## [NbOF(OH)4]²⁻ anion in water, octahedral, singlet
B3LYP-D4/C-PCM with 12 explicit outer waters results
average Nb–F bond length: 2.209 Å
average Nb–O(oxo) bond length: 1.776 Å
mean niobium–oxygen distance for coordinated OH⁻: 2.027 Å
no. of H-bonds donated to outer H₂O: 2
hydrogen-bond number NHB (donor: outer waters, acceptor: solute): 9